First-principles data

compound  symmetry  functional  relative total energy ΔE in the α-NaFeO$_{2}$ structure [meV/atom]
CuGeTe$_{2}$  I$\bar{4}$2d, No. 122  r²SCAN  -3